Task: estimate the r2SCAN meta-GGA result for Na2ScBO4 (I-4).
Answer: density 2.937 g/cm³, mean distance to the nearest neighbour 1.774 Å, lattice constant a 5.011 Å, lattice constant c 7.463 Å and mean distance from the Na site to its 4 nearest neighbours 2.370 Å

Task: estimate the r2SCAN meta-GGA result for monoclinic Y₄PAsBi₂ (No. 10).
Answer: density 6.662 g/cm³, mean distance to the nearest neighbour 2.958 Å, lattice constant a 7.328 Å, lattice constant b 4.234 Å, lattice constant c 7.477 Å and β of the conventional cell 109.1 °

Task: estimate the r2SCAN meta-GGA result for tetragonal TiNbMoGe (titanium niobium molybdenum germanide) (No. 99).
Answer: density 7.982 g/cm³, mean distance to the nearest neighbour 2.759 Å, lattice constant a 3.345 Å, lattice constant c 5.751 Å and mean distance from the Ge site to its 14 nearest neighbours 2.946 Å

Q: What does r2SCAN meta-GGA give for tetragonal RbKZnO₂ (rubidium potassium zinc oxide) (No. 107)?
A: The density is 3.397 g/cm³, the mean distance to the nearest neighbour is 2.148 Å, the lattice constant a is 4.019 Å, the lattice constant c is 13.43 Å and the mean distance from the Zn site to its 2 nearest neighbours is 1.752 Å.

Q: What does DFT (PBEsol) give for monoclinic NbTa₃CN₃ (No. 6)?
A: The density is 13.29 g/cm³, the mean distance to the nearest neighbour is 2.210 Å, the lattice constant a is 5.110 Å, the lattice constant b is 2.951 Å, the lattice constant c is 5.714 Å and the β of the conventional cell is 90.03 °.

Q: What does r2SCAN meta-GGA give for Cd2Hg2SSeTe2 (Amm2)?
A: The density is 6.592 g/cm³, the mean distance to the nearest neighbour is 2.670 Å, the lattice constant a is 4.474 Å, the lattice constant b is 8.942 Å, the lattice constant c is 12.50 Å and the mean distance from Hg to its 4 nearest neighbours is 2.739 Å.

Q: What does r2SCAN meta-GGA give for zincblende indium nitride ((110) in-plane biaxial strain of -3%)?
A: The density is 7.092 g/cm³, the mean distance to the nearest neighbour is 2.135 Å, the shortest distance from In to its first shell of neighbours is 2.135 Å, the longest distance from In to its first shell of neighbours is 2.149 Å and the strain normal to the (110) plane is 2.644 %.
In experiments on unstrained InN (cubic, F-43m), the density is 6.97 g/cm³ (X-ray).

Task: estimate the r2SCAN meta-GGA result for tetragonal GeNi₃Si₂ (No. 99).
Answer: density 6.699 g/cm³, mean distance to the nearest neighbour 2.334 Å, lattice constant a 3.724 Å, lattice constant c 5.449 Å and mean distance from the Ge site to its 13 nearest neighbours 2.767 Å

Task: estimate the r2SCAN meta-GGA result for monoclinic Al₄N₃As (No. 8).
Answer: density 3.588 g/cm³, mean distance to the nearest neighbour 1.970 Å, lattice constant a 12.17 Å, lattice constant b 3.329 Å, lattice constant c 5.758 Å and β of the conventional cell 116.8 °

Task: estimate the r2SCAN meta-GGA result for trigonal Ca₂MgTe₃ (calcium magnesium telluride) (No. 164).
Answer: density 4.443 g/cm³, mean distance to the nearest neighbour 3.092 Å, lattice constant a 4.406 Å, lattice constant c 10.83 Å and mean distance from the Te site to its 6 nearest neighbours 3.121 Å

Task: estimate the r2SCAN meta-GGA result for tetragonal MgMoRu₂ intermetallic (No. 123).
Answer: density 9.038 g/cm³, mean distance to the nearest neighbour 2.654 Å, lattice constant a 3.075 Å, lattice constant c 6.264 Å and mean distance from the Mo site to its 8 nearest neighbours 2.628 Å

Task: estimate the r2SCAN meta-GGA result for orthorhombic Ti₃MoRu₂ intermetallic (No. 65).
Answer: density 8.262 g/cm³, mean distance to the nearest neighbour 2.654 Å, lattice constant a 4.379 Å, lattice constant b 13.23 Å, lattice constant c 3.065 Å and mean distance from the Ti site to its first shell of neighbours 2.765 Å